Computed values

[HISS] substitutional fluorine impurity (F_O) in low-density (5.53 g cm⁻³) amorphous InGaZnO4, on O site, pre-defect bond distances 1.91 Å to Ga and 2.01/2.03/2.19 Å to Zn (remark: a learned potential made the glass; not checked against measurements; one site in one model): Fermi level, counted upwards from the conduction band minimum, at which the ion takes two electrons and parts into a neutral O vacancy and a distant ion (charge +1) = 0.21 eV
[hybrid DFT (HSE06)] F_O defect in a-In-Ga-O (In/Ga = 3/1), on O site, pre-defect bond distances 2.01 Å to Ga and 2.07/2.08/2.28 Å to In (remark: a learned potential made the glass; not checked against measurements; one site in one model): Fermi level, counted upwards from the conduction band minimum, at which the ion takes two electrons and parts into a neutral O vacancy and a distant ion (charge +1) = 0.63 eV